Simulation summary

r2SCAN+D3(BJ) gives a (010) slab of monoclinic InGaAlP3 (indium gallium aluminum phosphide) (space group Cm) (5.9 Å film) an ionisation energy of 5.71 eV.
PBE+D3(BJ) gives the (110) surface of CsRbCl2 (space group P4/mmm) (6.7 Å film) an ionisation energy of 5.72 eV.
PBE gives monoclinic NbW2Si6 (niobium tungsten silicide) (space group C2/m) a lowest q = 0 optical phonon frequency ν_opt (minus sign if imaginary) of 126.3 cm⁻¹.
PBE predicts that cubic Sr-Li compound Sr3Li (space group Fm-3m) (remark: doubtful: it includes the strain energy of another functional's geometry) has an E_f of 0.03 eV atom⁻¹.
PBE predicts that tetragonal Ba2MoWO8 (barium molybdenum tungsten oxide) (space group I-4) has a density of 5.387 g/cm3, a mean distance to the closest neighbouring atom of 1.961 Å, a lattice constant a of 5.696 Å, a unit-cell edge length c of 12.97 Å, an average distance from W to its 4 nearest neighbors of 1.804 Å and an average distance from Mo to its 4 nearest neighbors of 1.785 Å.
PBE0@PBE gives a (010)-oriented β-Ga2Se3 surface (space group Cc) (17.5 Å film) a calculated E_g of 2.88 eV. In the lab, bulk Ga2Se3 (β, Cc) shows a band gap of 1.96 eV (300 K, indirect, electroabsorption).
LDA predicts that triclinic NaLi7B4O10 (space group P1) has a hole effective mass (harmonic mean over directions) of 2.801 m₀.
PET-OMat-S (machine-learned potential) gives a niobium-for-zirconium substitution (Nb_Zr) in AuBe5-type ZrNi5 (1 in 4) a substitution energy of 0.85 eV.
PBEsol gives an antimony-for-tellurium substitution (Sb_Te) (next to 1 Hg and 3 Zn) in trigonal HgZnTe2 (mercury zinc telluride) (space group P3m1) (1 in 18) a lattice constant a of 4.414 Å, a unit-cell edge length c of 7.347 Å, a mean dopant-site bond length (CN = 4) of 2.614 Å and an atomic volume change ΔΩ/Ω_0 of -0.695 %.
PBEsol gives a mercury-for-indium substitution (Hg_In) in rhombohedral InFe3O6 (indium iron oxide) (space group R3) (1 in 4) a lattice constant a of 5.124 Å, a unit-cell edge length c of 13.79 Å, a mean dopant-site bond length (CN = 6) of 2.403 Å and an atomic volume change ΔΩ/Ω_0 of 0.094 %.
PBEsol predicts that a copper-for-nickel substitution (Cu_Ni) in half-Heusler ZrNiSn (12.5% Cu) (remark: doubtful) has a total magnetic moment per cell of 0.220 μB and a maximum atom-resolved spin moment of 0.012 μB.
PET-MAD-S 1.6 (machine-learned potential) predicts that monoclinic CaMgZn2Sn2Se8 (space group C2) has an elastic-constant Debye temperature T_D of 179.2 K.
PBE predicts that a thin (0001)-oriented layer of Fe-Co compound Fe3Co2 (about 8 Å thick ({111} on the underlying cubic axes), with Pt for the outermost Co) has a mean distance to the closest neighbouring atom of 2.445 Å, a z_max − z_min of the atomic positions of 7.469 Å and a nearest-neighbour separation between a substitutional atom and the host film of 2.469 Å.
TPSS predicts that trigonal ZrTiVN3 (zirconium titanium vanadium nitride) (space group P3m1) has an electronic density of states near the Fermi level (within about 0.4 eV) of 0.541 states/eV per atom.
PBE predicts that a neutral missing germanium atom (v_Ge) in tetragonal GeS2 (space group I-42d) (24-atom cell) has an average displacement of first-nearest-neighbor atoms away from the defect site of -0.661 Å and a maximum atomic displacement in the host lattice of 0.946 Å.
PBEsol predicts that an aluminum-for-germanium substitution (Al_Ge) in alpha-quartz GeO2 (11.1% Al) has a total magnetic moment per cell of 1 μB and a maximum atom-resolved spin moment of 0.196 μB.